Calculated properties

a single Pt adatom on Pt(111) | RPBE (remark: the same calculation in r2SCAN+rVV10 missed its lab check on barriers) | adatom migration barrier for hopping in the most favourable direction: 0.316 eV